When a Cl atom (in ClF, which has no bond to the surface; bonded to F) of reacted ClF3 (split into ClF2 (on Hf) and F (on Hf)) on hydroxylated monoclinic HfO2(-111), with 2.3 terminal OH and 2.3 bridging OH per nm² (coverage 0.76 per nm²) is calculated with PBEsol ΔSCF on r2SCAN+rVV10 geometries (remark: not checked against measurements; other products may be lower; less sure, as electrons probably drifted into a level that the hole pulls down), the Cl 2p3/2 core-level shift with respect to Cl bound to 3 F atoms in gaseous ClF3 is -7.03 eV.

When RuCpEt(CO)2 adsorbed on Si(100)-(2×1), with one OH and one H on each dimer, and every OH on the same side of the row (coverage 0.85 per nm², intact) is calculated with ωB97M-V//r2SCAN+rVV10 (remark: not checked against measurements), the ΔE_ads (negative means binding) is -0.68 eV.

When an In atom (bonded to 6 O; 3.98 Å from the defect) at an O vacancy holding one H (charge -1; as H on metal; the missing O was bonded to 2 Ga and 1 Zn; nearest metals Ga at 1.9 Å, Zn at 2.1 Å, Ga at 2.7 Å, Ga at 3.1 Å and Zn at 3.4 Å) in amorphous-phase InGaZnO4 is calculated with r2SCAN meta-GGA (remark: not checked against measurements; a learned potential made the glass; it may ionize in a larger cell; metals trap two of the electrons, and in HSE06 such forms are almost never as stable as charge +1; without the cell's charged background, about 0.2 eV higher per unit of positive charge; with the core hole its sign may differ), the initial-state chemical shift of the In 1s binding energy from its mean in the defect-free film is 0.21 eV and the In 1s binding energy shift in the initial-state approximation, relative to the same atom without the defect is -0.01 eV.

When LuNi2Al3 in P6/mmm (r2SCAN structure) is calculated with LAK + Boltzmann transport with a constant relaxation time (remark: the same calculation in r2SCAN missed its lab check on Hall coefficients for a constant mean free path; the mean Hall coefficient's sign depends on the scattering that is assumed), the ordinary low-field Hall coefficient RH for B ∥ a at 295 K (negative for electrons) is 3.61 ×10⁻¹⁰ m³/C, the low-field ordinary Hall coeff. (295 K, B ∥ c, n-type negative) is -5.34 ×10⁻¹⁰ m³/C and the ordinary Hall effect (OHE) coefficient averaged over orientations at 295 K (weak field, negative for electrons) is 0.625 ×10⁻¹⁰ m³/C.